DFT results

PBEsol+D3 run on (0001) α-quartz silica surface, 5.4 Å film (remark: doubtful: it includes the strain energy of another functional's geometry) finished: surface formation energy = 2.43 J/m² [experiment: SiO2 (quartz, P3121): mean surface energy 0.78 J/m² (powder)]
r2SCAN+D3(BJ) run on alpha-HgI2 (P42/nmc), sheet, 2 layers finished: computed min. direct gap = 1.838 eV [experiment: bulk HgI2 (tetragonal (red), P42/nmc): band gap 2.1 eV (single crystal)]
GGA-PBEsol run on TiVCo4Sn2 (P4/mmm) finished: computed bandgap = 0.00 eV
RPBE run on (100) CaMnSi surface (P4/nmm, No. 129), 7.9 Å film finished: density of states within about 0.2 eV of the Fermi energy = 0.584 states/eV per atom, spin polarization P close to the Fermi level = 5.65 %, largest single-site spin moment (m_max) = 2.760 μ_B